DFT results

1. InKO2 (space group P63/mmc, no. 194), -1% isotropic strain within the (11-20) plane: DFT (r2SCAN) average volume per atom 14 Å³ per atom